First-principles data

| formula | space group | system | functional | remark | electron affinity [eV] | expt. |
|---|---|---|---|---|---|---|
| ordered InSe0.5S0.5 | Pm | 2D sheet, layer number N = 1 | r2SCAN+D3(BJ) | - | 4.24 | - |
| (100) Cd3SeS2 surface | Imm2 | 8.4-Å-thick slab | r2SCAN | - | 4.18 | - |
| Bi2SnSe2Te2 | R3m | 2D sheet, layer number N = 1 | PBE | doubtful | 3.46 | - |
| (11-20) CdSiCTe surface | R3m | 7.8-Å-thick slab | r2SCAN | - | 4.32 | - |
| (11-20) hexagonal InN surface | - | 3.6-Å-thick slab | r2SCAN | - | 4.29 | InN (P63mc): electron affinity = 5.8 eV |
| (001) rutile GeO2 surface | P4_2/mnm | 7.2-Å-thick slab | r2SCAN | - | 6.13 | - |
| (10-10) hexagonal-diamond Ge surface | P6_3/mmc | 6.9-Å-thick slab passivated with hydrogen | r2SCAN+rVV10 | - | 3.46 | - |
| (010) VTaO5 surface | P2_1/m | 7.5-Å-thick slab | r2SCANh | - | 4.67 | - |
| (010) AlGa2P2As surface | Cm | 7.8-Å-thick slab | PBE | - | 4.19 | - |
| InBiI2Br4 | P1 | 2D sheet, layer number N = 1 | LDA | - | 4.55 | - |
| (11-20) ordered ZnS0.5Te0.5 surface | R3m | 4.1-Å-thick slab | PBE+D3 | - | 2.59 | - |
| (110) chalcopyrite InCuSe2 surface | I-42d | 12.2-Å-thick slab | PBE+D3(BJ) | - | 4.46 | InCuSe2 (chalcopyrite, I-42d): electron affinity = 4.6 eV (300 K) |
| (110) ordered CsBr0.5I0.5 surface | P4/mmm | 12.4-Å-thick slab | r2SCAN | - | 0.98 | - |
| (010) CsI3 surface | Pnma | 10.2-Å-thick slab | PBEsol | - | 3.81 | - |
| AgCuS2 | P21/c | (010) surface, 7.0 Å film | PBEsol+D3(BJ) | - | 5.35 | - |
| WTaS4 | Cm | 2D sheet, layer number N = 1 | LDA | - | 5.87 | - |
| (11-20) ordered Ga0.5Al0.5As surface | R3m | 4.0-Å-thick slab | r2SCAN | - | 3.61 | - |
| (11-20) AlBAsSb surface | R3m | 3.9-Å-thick slab | r2SCAN+D3(BJ) | - | 3.97 | - |
| TlGaSeTe | P4/mbm | (100) surface, 4.2 Å film | PBE | - | 4.39 | - |
| Y2CSe | - | (11-20) film, about 7 Å thick (on the ordered crystal's own axes), with Te for the outermost Se | PBE | - | 2.94 | - |
| ScAlO3 | P3m1 | 2D sheet, layer number N = 1 | vdW-DF | doubtful | 6.42 | - |
| (110) ZnBeSe2 surface | I-42d | 5.8-Å-thick slab | PBEsol+D3(BJ) | - | 3.72 | - |
| (11-20) ordered Ga0.5Al0.5Sb surface | R3m | 4.3-Å-thick slab | revPBE+D3(BJ) | - | 3.40 | - |
| LiSbO2 | P4mm | 2D sheet, layer number N = 1 | rVV10 | doubtful | 3.37 | - |
| (11-20) CdSnTe2 surface | R-3m | 8.7-Å-thick slab | PBEsol | - | 4.39 | - |
| ZrHf2S3Se3 | Cm | 2D sheet, layer number N = 1 | PBE+D3(BJ) | - | 5.08 | - |
| (11-20) GaInAsSb surface | R3m | 4.3-Å-thick slab | RPBE | - | 3.25 | - |
| (11-20) Ga3PAsSb surface | P3m1 | 4.1-Å-thick slab | PBEsol | - | 3.77 | - |
| PbO | - | 2D sheet | r2SCAN | - | 1.78 | - |
| (100) ordered Mg0.8Cd0.2S surface | I-4m2 | 6.0-Å-thick slab | HSE03 | - | 3.09 | - |
| SnGeSSe | Pm | sheet, 1 layer | HSE06@PBE | doubtful | 3.66 | - |
| (010) SnSrO2 surface | P2_1/m | 8.9-Å-thick slab | PBEsol | - | 1.98 | - |